DFT results

We ran r2SCAN on GeAs4Se7 (#164) and found that its band gap Eg neglecting spin-orbit coupling (r2SCAN) is 0.54 eV.

We ran r2SCAN on Y2Ni2Ga (#15) and found that its Im ε_inter at ħω = 3 eV is 11 and its Im ε_inter at ħω = 5 eV is 7.1.

We ran r2SCAN on PdAg8Au3 (#10) and found that its rigidity modulus is 32.1 GPa, its Young's modulus E is 88.5 GPa, its ν is 0.38, its ρ_calc is 12.6 g/cm^3, its bulk modulus is 121 GPa and its elastic anisotropy index Aᵁ is 1.2.

When Zr6Co23 (Fm-3m) is calculated with r2SCAN, the d ln μ/d ln V of the magnetic moment μ is 0.97 and the bulk modulus is 173 GPa.